DFT results

- SrAgAuZn (space group R3m): DFT-r2SCAN average partial charge on strontium by Bader partitioning 1.42 e, average partial charge on silver by Bader partitioning -0.54 e, average partial charge on gold by Bader partitioning -1.08 e, average partial charge on zinc by Bader partitioning 0.21 e
- ScMgPdAl (space group F-43m): DFT-r2SCAN average partial charge on scandium by Bader partitioning 1.39 e, average partial charge on magnesium by Bader partitioning 1.48 e, average partial charge on palladium by Bader partitioning -2.57 e, average partial charge on aluminum by Bader partitioning -0.30 e
- TbCd3 (space group P63/mmc): DFT-r2SCAN average partial charge on terbium by Bader partitioning 1.43 e, average partial charge on cadmium by Bader partitioning -0.48 e
- C6H8AgBF4N4 (space group P-1): r²SCAN+rVV10 average partial charge on silver by Bader partitioning 0.63 e, average partial charge on boron by Bader partitioning 2.52 e, average partial charge on carbon by Bader partitioning 0.30 e, average partial charge on nitrogen by Bader partitioning -0.81 e, average partial charge on hydrogen by Bader partitioning 0.22 e, average partial charge on fluorine by Bader partitioning -0.87 e
- Y2RuPt3Al4 (space group P-4m2): DFT-r2SCAN average partial charge on yttrium by Bader partitioning 1.83 e, average partial charge on ruthenium by Bader partitioning -1.85 e, average partial charge on platinum by Bader partitioning -3.11 e, average partial charge on aluminum by Bader partitioning 1.88 e
- YMgPtCu (space group F-43m): DFT-r2SCAN average partial charge on yttrium by Bader partitioning 1.68 e, average partial charge on magnesium by Bader partitioning 1.55 e, average partial charge on platinum by Bader partitioning -2.29 e, average partial charge on copper by Bader partitioning -0.95 e
- YCuSnTe2Se (space group Cmcm): r²SCAN+rVV10 average partial charge on yttrium by Bader partitioning 1.84 e, average partial charge on copper by Bader partitioning 0.19 e, average partial charge on tin by Bader partitioning 0.90 e, average partial charge on tellurium by Bader partitioning -0.92 e, average partial charge on selenium by Bader partitioning -1.09 e
- MgSc6Te8 (space group Fm-3m): r²SCAN+rVV10 average partial charge on magnesium by Bader partitioning 1.64 e, average partial charge on scandium by Bader partitioning 1.58 e, average partial charge on tellurium by Bader partitioning -1.39 e
- Sc2CoSn2 (space group C2/m): DFT-r2SCAN average partial charge on scandium by Bader partitioning 1.50 e, average partial charge on cobalt by Bader partitioning -1.01 e, average partial charge on tin by Bader partitioning -0.99 e
- Cs2PbI3Cl (space group Immm): r²SCAN+rVV10 average partial charge on cesium by Bader partitioning 0.85 e, average partial charge on lead by Bader partitioning 1.10 e, average partial charge on iodine by Bader partitioning -0.69 e, average partial charge on chlorine by Bader partitioning -0.74 e
- CaCu2In (space group Pmma): DFT-r2SCAN average partial charge on calcium by Bader partitioning 1.35 e, average partial charge on copper by Bader partitioning -0.38 e, average partial charge on indium by Bader partitioning -0.58 e
- C5H15NO6P2 (space group P-1): r²SCAN+rVV10 average partial charge on carbon by Bader partitioning -0.12 e, average partial charge on hydrogen by Bader partitioning 0.22 e, average partial charge on phosphorus by Bader partitioning 3.68 e, average partial charge on oxygen by Bader partitioning -1.50 e, average partial charge on nitrogen by Bader partitioning -1.05 e